HSE12 predicts that Ta replacing Hf in Heusler HfNi$_{2}$Sn (on 1 of 8 sublattice sites) has a density of states N(E) averaged over approximately E$_{F}$ ± 0.4 eV of 0.254 states/eV per atom.
r²SCAN+D3(BJ) predicts that Hf$_{4}$NbS$_{10}$ (C2/m) has a lattice parameter a of 13.30 Å, a b of 3.571 Å and a lattice parameter c of 13.72 Å.
HSE06 predicts that neutral interstitial H in HgMnO$_{3}$ (R$\bar{3}$) (calculated in a cell of 30 atoms) has a theoretical width of the largest electronic gap close to E$_{F}$ of 2.059 eV, a theoretical energy gap between occupied and unoccupied states of 2.059 eV, a total magnetic moment per cell of 1 μB and a maximum local spin moment of 3.426 μB.
r2SCAN predicts that the CoPt$_{3}$Cu$_{2}$(110) surface (Pmm2) (thickness t = 6.5 Å) has a net magnetization of 0.53 Bohr magnetons per atom.
LDA predicts that the In$_{2}$S$_{3}$(100) surface (P2$_{1}$/m) (thickness t = 12.4 Å) (remark: doubtful: it includes the strain energy of another functional's geometry) has a surface formation energy of 0.60 J/m^2.
BEEF-vdW predicts that the MgPtIn(100) surface (I4mm) (thickness t = 12.1 Å) has a workfunction of 4.18 eV.
PBEsol gives La$_{2}$Ag$_{2}$SiSn (P3m1) a lattice parameter a of 4.636 Å and a lattice parameter c of 7.757 Å.
PBEsol predicts that the neutral Hf vacancy in Cs$_{2}$Ag$_{2}$HfSe$_{4}$ (C222) (calculated in a cell of 36 atoms) has a theoretical width of the largest electronic gap close to E$_{F}$ of 1.300 eV and a theoretical energy gap between occupied and unoccupied states of 0.000 eV.
BEEF-vdW predicts that Ta substituting for Y in YB2C2 (I4/mcm) (1 in 8) has a density of states N(E) averaged over approximately E$_{F}$ ± 0.4 eV of 0.170 states/eV per atom.
PBEsol gives a neutral Ca vacancy in Ca2PdAl3 (R-3m) (24-atom cell, from the pure elements) an E$_{f}$ of 2.11 eV.
rMS-RPBEl gives neutral antisite Ni on the Ir sublattice in HfIrRhNi (Pmmm) (calculated in a cell of 32 atoms) a density of states N(E) averaged over approximately E$_{F}$ ± 0.4 eV of 0.797 states/eV per atom.
PBEsol gives the Ti$_{4}$MnSe$_{8}$(001) surface (F$\bar{4}$3m) (thickness t = 10.4 Å) a mean nearest-neighbor separation of 2.442 Å, a geometric slab thickness excluding atomic radii of 8.373 Å and a shortest nearest-neighbor distance of 2.366 Å.
HISS predicts that the neutral Ba vacancy in Ba$_{4}$Sr$_{5}$Ir (I4/mmm) (calculated in a cell of 30 atoms) has a density of states N(E) averaged over approximately E$_{F}$ ± 0.4 eV of 0.924 states/eV per atom.
vdW-DF-C09 gives the Au$_{7}$Ag$_{6}$(10$\bar{1}$1) surface (R$\bar{3}$m) (thickness t = 13.9 Å) a workfunction of 4.61 eV.
PET-MAD-S 1.6 (machine-learned potential) gives the (100) surface of BeZnSn2As4 (I-42m) (11.5 Å film) a surface formation energy of 0.96 J/m^2.
r2SCAN predicts that a (101) thin film of Sr$_{2}$Ag (around 10 Å in thickness) has a workfunction of 2.55 eV.
HSE06 gives the Bi$_{2}$Se$_{3}$(100) surface (P2$_{1}$/m) (thickness t = 21.7 Å) an ionization potential (IP) of 6.00 eV.
r2SCAN gives the BaAuGe$_{2}$(001) surface (Cmcm) (thickness t = 6.7 Å) a workfunction of 3.42 eV.
optPBE-vdW gives TaIr$_{2}$Cu (P4/mmm) a density of states N(E) averaged over approximately E$_{F}$ ± 0.4 eV of 0.286 states/eV per atom.
r²SCAN+rVV10 gives the (11-20) surface of MnNiF6 (R-3) (9.9 Å film) an ionization potential (IP) of 8.27 eV.
HSE06 gives the TaNb$_{8}$(100) surface (I4/mmm) (thickness t = 14.7 Å) a density of states N(E) averaged over approximately E$_{F}$ ± 0.2 eV of 0.859 states/eV per atom.
HSE06 gives the La$_{2}$Cu$_{3}$Si(10$\bar{1}$0) surface (P6$_{3}$/mmc) (thickness t = 14.3 Å) a theoretical band-gap energy of 0.00 eV.
r2SCAN gives the (0001) surface of RhCu3Ga3 (P63/m) (6.2 Å film) a theoretical band-gap energy of 0.00 eV.
PBEsol predicts that Ti replacing Mn in a sheet of MnAsSe$_{4}$ (16.7% Ti substitution) has a workfunction of 5.33 eV.
PBEsol gives a neutral V-on-Si antisite (9-fold site) in TaVSi (P-62m) (27-atom cell) a density of states N(E) averaged over approximately E$_{F}$ ± 0.4 eV of 0.795 states/eV per atom, a total magnetic moment per cell of 0.000 μB and a maximum local spin moment of 0.000 μB.
HSE06 gives a neutral Ga vacancy (site 7 of 8) in Ga8PAs4Sb3 (R3m) (48-atom cell) (remark: doubtful: a hybrid seldom loses a moment, so this one has probably kept a false state from its start) a theoretical energy gap between occupied and unoccupied states of 0.000 eV, a total magnetic moment per cell of 0.000 μB and a maximum local spin moment of 0.306 μB.
PBEsol gives the neutral O vacancy (next to 1 Cd and 5 Mg) in Mg$_{3}$Cd$_{4}$ZnO$_{8}$ (Pmm2) (vs. pure elements, 32 atoms/cell) an E$_{f}$ of 4.68 eV.
r²SCAN-L gives ZrPtPdIn (F$\bar{4}$3m) a density of states N(E) averaged over approximately E$_{F}$ ± 0.4 eV of 0.576 states/eV per atom.
r2SCAN gives BaNb6ZnO9 (Cm) (close pair) (remark: doubtful: the reference from which the result counts may be unsound) a defect–defect interaction energy (negative if attractive) of -0.509 eV.
HSE06 gives the neutral Al self-interstitial in In$_{6}$AlSb$_{7}$ (Imm2) (calculated in a cell of 28 atoms) a theoretical energy gap between occupied and unoccupied states of 0.000 eV.
LDA predicts that Ge replacing As in Sc$_{4}$AsS$_{4}$ (I4/m) (on 1 of 4 sublattice sites) (remark: doubtful: it includes the strain energy of another functional's geometry) has a substitution energy of 1.61 eV.
PBEsol+DMFT gives a sheet of MnCoSe2 (P-4m2) (4 layers) a max. long-lived d moment (PM state) of 2.822 μB and a maximum instantaneous local moment of a d shell of 3.250 μB.